Simulation summary

CuAl2-type FeGe2 (under uniaxial strain of -1.6% in the [001] direction) was studied in PBEsol, where its net magnetic moment μ equals 0.36 μB/atom.
tetragonal MoCo2NiAl2 in No. 107 was studied in PBEsol, where its net magnetic moment μ equals 0.07 μB/atom.
layered perovskite Rb2MnF4 was studied in LDA, where its net magnetic moment μ equals 0.00 μB/atom.
monoclinic Cs2NiPdCoS4 in No. 12 was studied in r²SCAN0, where its net magnetic moment μ equals 0.11 μB/atom.
tetragonal AgNi2VS4 in No. 111 (under uniaxial strain of +1.2% in the [110] direction) was studied in optB86b-vdW, where its net magnetic moment μ equals 0.21 μB/atom.
Within TM, cubic MoPt3 in No. 221 (lattice fixed to that of CrPt3) is found to have a net magnetic moment μ of 0.44 μB/atom.
monoclinic Co2NiPt3Cu6 in No. 12 was studied in r²SCAN+rVV10, where its net magnetic moment μ equals 0.38 μB/atom.
NbMoSeTe3 in P3m1 (-3% biaxial strain in the (0001) plane) was studied in r²SCAN+rVV10 (remark: doubtful: two programs disagree under rVV10), where its net magnetic moment μ equals 0.13 μB/atom.